DFT results

DFT-PBEsol predicts that 3-atom Ag cluster on clean Ge(100), p(2×2) asymmetric-dimer reconstruction (lowest form found, unreacted with the surface) (remark: the same calculation in r2SCAN+rVV10 missed its lab check; may include a change of the surface itself; an atom lies within the surface) has an energy to detach one atom as an isolated adatom of 0.45 eV.
r²SCAN+rVV10 predicts that wz-ZnO with a cation-site Ca concentration of 50% (stress-free, one quasi-random Zn24Ca24O48 cell) (remark: the same calculation in HSE06 missed its lab check) has a computed band gap (counting any defect levels) of 2.38 eV.
r²SCAN-D4/SMD//B3LYP-D4 predicts that the aqueous-phase scission of the Si-C linkage by OH⁻ in the Si(OSiH3)(OH)2-CH3 cluster representing an organosilicate low-κ dielectric (3 further explicit waters, etchant at 1 mol/L, associative path) (remark: this method missed its lab check; the change with temperature is unreliable; B3LYP-D4 and ωB97M-V disagree, so the saddle may be misplaced) has a log10 of the Eyring rate per bond in s⁻¹ (80 °C, 1 mol/L of etchant) of -6.6.
HSE06+rVV10 on r²SCAN+rVV10 geometries predicts that one Cr atom on substrate-free graphene with a complex of one C vacancy and 3 N substitutionals on its rim sites (remark: not checked against measurements; the saddle is unconfirmed; leaving the opening costs more) has a barrier to pass through the sheet from where it lands of 2.07 eV.
DFT-r2SCAN gives diffusion of interstitial C in Mo in Im-3m (at the highest saddle for diffusion in three dimensions, C next to 4 Mo) a Bader charge of C of -1.33 e and a Bader volume of C of 9.2 Å³.
DFT-HSE06 predicts that H interstitial near the amorphous Al2O3/amorphous InGaZnO4 interface (0.1 Å into the amorphous Al2O3 from interface 2, bonded to 1 O at charge +1, bonded to 1 Ga at charge -1) (remark: one site in one model; one charge is only metastable; its depth differs with its charge; this method missed its lab check) has a transition level above valence band of amorphous InGaZnO4 (+1/-1) of 4.01 eV, a transition level below conduction band of amorphous InGaZnO4 (+1/-1) of -1.39 eV, a transition level above valence band of amorphous Al2O3 (+1/-1) of 3.88 eV and a transition level below conduction band of amorphous Al2O3 (+1/-1) of 1.56 eV.
DFT-r2SCAN predicts that an In atom (bonded to 5 O; 3.15 Å from the defect) at interstitial H (charge +1; as a hydroxyl; nearest metals Ga at 2.5 Å, In at 2.7 Å, In at 2.8 Å, Ga at 3.1 Å and In at 3.1 Å) in glassy InGaZnO4 (remark: such values missed their lab check, which had only other elements; a learned potential made the glass; the sign means little, as η is near 1) has a quadrupole coupling C_Q of ¹¹⁵In of 242 MHz and a field-gradient asymmetry η of 0.98.
LAK gives an O vacancy in a stack of amorphous SiO2 between Mo(110) electrodes with 1.8 more O per nm² (9.2 Å from the electrode's outer plane at interface 1, in the amorphous SiO2, at a site bonded to 2 Si, 8.9×10¹³ per cm²) (remark: one site in one model; includes a wider rearrangement of the stack; not checked against measurements) a formation energy at the electrode's Fermi level (against O2 molecules) of 6.17 eV, a scavenging energy to move this site's O into the electrode (negative if favourable) (between the electrode's inner atoms) of 5.15 eV and an energy to move this site's O to the nearer interface (negative if favourable) of 2.10 eV.